At the ωB97M-V//ωB97X-D3(BJ) level, gaseous InBr2(SMe2) (name: dibromo(dimethyl sulfide)indium) (remark: not checked against measurements) shows an adiabatic ionisation energy of 6.66 eV.
At the HISS level, the Mo$_{Zr}$ defect in m-ZrO$_{2}$ (net spin 0 μB at charge +2 and 1 μB at charge +1) (remark: such barriers missed their lab check, and real ones can be far lower) shows a classical electron capture barrier at charge +2 from the configuration coordinate diagram of 1.66 eV and a Marcus barrier for electron capture in charge state +2 of 1.88 eV.
According to r2SCAN+rVV10 on rescaled r2SCAN geometries, F bound to the Ta vacancy in hexagonal TaN [P$\bar{6}$m2] (F next to 2 Ta and 4 N) (remark: not checked against measurements) has a ZPE-uncorrected E$_{bind}$(F_i–vacancy) with attraction taken as positive of 3.50 eV and a zero-point-corrected vacancy binding energy E$_{bind}$ of interstitial F (ZPE from r2SCAN, positive when binding is favorable) of 3.52 eV.
According to LAK on r2SCAN geometries, a Zn atom (bonded to 6 O; to 4 O without the defect; 3.79 Å from the defect) at an O vacancy (charge +2; the missing O was bonded to 3 In and 1 Zn; nearest metals In at 2.4 Å, Zn at 2.5 Å, In at 2.6 Å, In at 2.6 Å and In at 3.4 Å) in amorphous In-Ga-Zn oxide (In:Ga:Zn = 2:1:1) (remark: such values missed their lab check; a learned potential made the glass) has a C_Q(⁶⁷Zn) of 17.6 MHz.
At the HSE06 level, an O vacancy holding one H (charge 0; as H on metal; the missing O was bonded to 1 In, 1 Ga and 1 Zn; nearest metals Ga at 2.0 Å, In at 2.0 Å, Zn at 2.1 Å, Zn at 2.8 Å and Ga at 3.0 Å) in amorphous InGaZnO4 (cooled at 3 K/ps) (remark: not checked against measurements; a learned potential made the glass; it may ionize in a larger cell) shows an energy of charge state q minus the mean energy of states q−1 and q+1 (q is never stable when positive) of 1.09 eV.
According to HSE06 ΔSCF on r2SCAN+rVV10 geometries, a C atom (bonded to 3 H and C; C-C 1.53 Å; one of 2 alike) of intact adsorbed GaEt3 on bare Si(100), with buckled dimers (p(2×2)) (coverage 0.85 per nm²) (remark: not checked against measurements; at best metastable, as a reacted form is lower) has a ΔBE(C 1s) vs. C bonded to 3 H and C in GaEt3(g) of -1.44 eV.
According to HSE06, the Ca$_{Sn}$ defect in rutile SnO$_{2}$ [P4$_{2}$/mnm] has a closest calcium–oxygen distance, charge state +1 of 2.09 angstrom, a magnitude of the Ca displacement from its lattice site for defect charge +1 of 0.34 angstrom, a closest calcium–oxygen distance, charge state 0 of 2.19 angstrom, a magnitude of the Ca displacement from its lattice site for defect charge 0 of 0.00 angstrom, a closest calcium–oxygen distance, charge state -1 of 2.18 angstrom and a magnitude of the Ca displacement from its lattice site for defect charge -1 of 0.10 angstrom.
According to HSE06, the Te$_{O}$ defect in beta-Ga$_{2}$O$_{3}$ (on the O site with 4 Ga neighbours at a mean 2.01 Å, net spin 0 μB at charge +6 and 1 μB at charge +5, in a metastable form at charge +5) (remark: it has rearranged away from the named sites; the same atoms are lower as another defect; one charge is never the lowest (negative U); an unsure charge correction; one vibration describes it poorly; the host also self-traps holes; from an extrapolated curve; such barriers missed their lab check, and real ones can be far lower) has a hole capture barrier from Marcus theory (initial charge state +5) of 0.00 eV.